Calculated properties

crystal; space group; system; method; remark; result; lab value
As4Se4Br3Cl; Cm; -; PET-MAD-S 1.6+D3(BJ) (machine-learned potential); -; lowest optical phonon at the zone centre (negative if imaginary) 24.94 cm⁻¹; -
Ruddlesden-Popper Ba2SnO4; I4/mmm; +0.8% biaxial strain in the (001) plane; r2SCAN; -; "energy relative to the unstrained cell 1.295 meV/atom; mean in-plane stress, positive in tension 1.545 GPa"; -
ottemannite (Sn2S3); Pnma; -; PBEsol; without LO-TO splitting; highest zone-center phonon 309 cm-1; -
Li2NbBiO6; R-3; -; SevenNet-0 (machine-learned potential); -; bulk modulus 93 GPa; -
Cd3Hg3Se5Te; P3m1; -; LDA; -; volume 28.8 Å³/atom; -
BiAlO2S; P4mm; -; HISS; without LO-TO splitting; highest zone-center phonon 589 cm-1; -
Te2Se; R3m; under biaxial strain of -2.4% in the (0001) plane; r2SCAN+rVV10; -; theoretical smallest direct gap 0.866 eV; -
4H-SiC; -; under biaxial strain of -1.5% in the (10-10) plane; r2SCAN; -; "lattice constant c 9.923 Å; density 3.308 g/cm³; mean distance to the nearest neighbour 1.866 Å; shortest distance from Si to its first shell of neighbours 1.865 Å; longest distance from Si to its first shell of neighbours 1.880 Å; strain normal to the (10-10) plane 0.472 %"; unstrained SiC (4H, P63mc): a = 3.07, c = 10.1 Å (300 K), density = 3.22 g/cm³ (298 K, from lattice parameters)